We ran DFT-r2SCAN on Ru2CoNi3 [P3m1] and found that its D(E) averaged from about 0.2 eV below to about 0.2 eV above E_F is 1.286 states/eV per atom, its DOS spin polarization near E_F is -52.09 % and its maximum local spin moment is 1.851 μ_B.
We ran PET-OMat-S+D3(BJ) (machine-learned potential) on a neutral missing Pb atom (VPb) in La2PbI2 [R-3m] (35-atom cell, from the pure elements) and found that its formation energy E_f is 2.30 eV.
When RbKSb2S4 [C2] is calculated with TASK (remark: doubtful), the m_e* is 0.98 m₀.
When Rb2TeSeS4 [P1] is calculated with MACE-MPA-0 (machine-learned potential), the Debye temperature Θ_D from the average sound velocity is 113.1 K.
When a freestanding sheet of InSe2 is calculated with DFT-r2SCAN, the IP is 5.89 eV.
When substitutional Bi on the Se site (BiSe) in Cu2HgSnSe2Te2 [C2] (1 in 8) is calculated with DFT-HSE06, the D(E) averaged from about 0.4 eV below to about 0.4 eV above E_F is 0.114 states/eV per atom.
We ran r2SCAN+D3(BJ) on HfZrSnSe6 [R3] and found that its calculated band gap is 0.31 eV.
We ran DFT-PBEsol on the (311) face of L1₂-ordered Pt3Ag (5.9 Å film) and found that its surface energy γ is 2.00 J/m2.
When a freestanding sheet of LaH2I [R-3m] (1 layer) is calculated with r2SCAN+rVV10, the IP is 6.34 eV.
We ran DFT-PBEsol on the (100) face of Ga2Al3As3Sb2 [I-4m2] (8.3 Å film) and found that its surface energy γ is 0.64 J/m2.
When substitutional Ge on the Ti site (GeTi) in 1T-TiSe2 [P-3m1] (1 in 9) is calculated with SevenNet-l3i5 (machine-learned potential) (remark: doubtful: it includes the strain energy of another functional's geometry), the substitutional energy is 2.89 eV.
We ran DFT-PBEsol on Ca3MgSO3 [Amm2] (remark: doubtful) and found that its m_e* is 0.57 m₀.